Computed values

With HSE06, we obtain for monoclinic Al3Cu7 (space group Cm, No. 8) an electronic DOS in a window of about ±0.2 eV centered on the Fermi energy of 0.210 states/eV per atom. With r2SCAN+D3(BJ), we obtain for LuHBrI (space group P3m1) an effective mass of electrons of 0.89 m0. With optPBE-vdW, we obtain for Mn2Pd3Ni (space group C2/m) (-1.6% uniaxial strain along [010]) a calculated band gap of 0.00 eV. Calculations on monoclinic NbSn2Se6 (space group C2/m, No. 12) (pressure: 0.5 GPa) with r2SCAN+D3(BJ) yield a largest Nb–ligand distance in the first coordination shell of 2.621 Å and a volume change of -1.649 %. With r2SCAN, we obtain for monoclinic Fe2PdMn6 (space group C2/m, No. 12) (-0.8% isotropic strain within the (001) plane) (remark: not the ground state; doubtful) an electronic DOS in a window of about ±0.2 eV centered on the Fermi energy of 0.886 states/eV per atom, a near-EF spin polarization of -11.64 % and a largest on-site spin moment of 3.066 μ_B. With AM05, we obtain for tetragonal Pt5Ni2 (space group I4/mmm, No. 139) (+1.5% [110] uniaxial strain) an electronic DOS in a window of about ±0.2 eV centered on the Fermi energy of 1.772 states/eV per atom, a near-EF spin polarization of -15.76 % and a largest on-site spin moment of 0.571 μ_B. With r2SCAN+rVV10, we obtain for In2Ge2O5 (space group P-3m1) a harmonic average of the effective mass of holes over crystal directions of 1.199 m0 and a median energy of optical transitions of 4.554 eV. With PBEsol, we obtain for monoclinic BaV3O8 (space group P21/m, No. 11) a formation enthalpy of -2.62 eV atom⁻¹. Calculations on tetragonal CaRuC (space group P4/nmm, No. 129) (pressure: 1.5 GPa) with HSE06 yield an electronic DOS in a window of about ±0.2 eV centered on the Fermi energy of 0.207 states/eV per atom. With PET-OMat-S (machine-learned potential), we obtain for orthorhombic Nb4Co3Ni (space group Amm2, No. 38) a formation enthalpy of -0.10 eV atom⁻¹. Calculations on triclinic InAl2B2As5 (space group P1, No. 1) (P1 ordering, 63% unlike pairs) with HSE06 yield an average volume per atom of 19.6 Å3/atom. With PBEsol, we obtain for monoclinic La3Au2Pb4 (space group C2/m, No. 12) a lowest optical phonon frequency at Γ (imaginary shown as negative) of 27.18 cm^-1. Calculations on orthorhombic Cd2Al (space group Immm, No. 71) with PBEsol yield an isotropic aggregate VS of 1.406 km/s and a Debye temperature from elastic constants of 174.8 K. With r2SCAN, we obtain for rhombohedral Ir3CuAl3 (space group R3m, No. 160) (-2.4% isotropic strain within the (10-10) plane) an average volume per atom of 13.7 Å3/atom. Calculations on monoclinic Cs2H2Te (space group C2/c, No. 15) (-1% isotropic strain within the (010) plane) with DD-r2SCANH yield a calculated minimum direct band gap of 4.818 eV. With PBEsol, we obtain for LiAuSe (space group Cmcm) a harmonic average of the effective mass of holes over crystal directions of 0.352 m0. Calculations on tetragonal YScTa2O8 (space group I-4, No. 82) with PBEsol yield an effective mass of electrons of 3.11 m0. With LAK, we obtain for Sn2ZrSSe5 (space group P3m1) (remark: doubtful) a harmonic average of the effective mass of holes over crystal directions of 1.028 m0. Calculations on α-krypton(II) fluoride (pressure: 0.5 GPa) with rev-vdW-DF2 (remark: doubtful) yield a harmonic average of the effective mass of holes over crystal directions of 3.035 m0. With PBEsol, we obtain for tetragonal HfPt8 (space group I4/mmm, No. 139) an average volume per atom of 15.3 Å3/atom. Calculations on monoclinic TaI3Br (space group C2/m, No. 12) with TASK yield a calculated band gap of 0.92 eV. Calculations on NiAg2Mn2O6 (space group R-3) with HSE12s (remark: not the ground state) yield a magnetic moment of 0.73 Bohr magnetons per atom. Calculations on tetragonal Re2AlGaSi2 (space group I-4m2, No. 119) with HSE06 yield a mass density of 10.83 g/cc, a nearest-neighbor distance averaged over all atoms of 2.556 Å, a cell parameter a of 6.336 Å and a lattice parameter c of 16.05 Å. With PBEsol, we obtain for tetragonal Mg2AuInS4 (space group I-42m, No. 121) an average volume per atom of 23.0 Å3/atom. Calculations on monoclinic Ru6Al4SiGe (space group C2/m, No. 12) (-1% [100] uniaxial strain) with WC yield an electronic DOS in a window of about ±0.4 eV centered on the Fermi energy of 0.563 states/eV per atom. Calculations on rhombohedral Ti2GaC (space group R3m, No. 160) (+1% [1-100] uniaxial strain) with PBEsol yield an electronic DOS in a window of about ±0.2 eV centered on the Fermi energy of 0.324 states/eV per atom, an average Fermi velocity of 4.392 10⁵ m/s, a total energy per atom referenced to zero strain of 1.221 meV/atom and a stress along the uniaxial loading direction (positive for tension) of 2.872 GPa. Calculations on trigonal Au2In2Bi (space group P3m1, No. 156) with WC yield an electronic DOS in a window of about ±0.2 eV centered on the Fermi energy of 0.430 states/eV per atom. With HSE06, we obtain for monoclinic Ag2InGaGeO6 (space group C2, No. 5) a strong-absorption onset (α = 10 μm⁻¹) of 4.794 eV, a reflectivity R(λ = 589 nm) of 10.79 %, a n at 589 nm of 1.979, an extinction coefficient κ (λ = 589 nm) of 0.000, a n at 193 nm of 2.310 and an extinction coefficient κ (λ = 193 nm) of 1.076. Calculations on Ti4MoCo3 (space group P4/mmm) with PBEsol yield a formation enthalpy of -0.34 eV atom⁻¹. With PBEsol, we obtain for AuAgSn4 (space group C2/m) an average volume per atom of 23.7 Å3/atom. With WC, we obtain for CsRb2Au3Sb2 (space group R-3m) a lowest optical phonon frequency at Γ (imaginary shown as negative) of 28.52 cm^-1. With r2SCAN, we obtain for B4N3As (space group Amm2) a calculated band gap of 0.00 eV.